DFT-LDA gives Si2GeO6 [C222] (under biaxial strain of +2% in the (010) plane) an elastic strain energy of 5.875 meV atom⁻¹ and an average in-plane stress (tensile positive) of 3.405 GPa.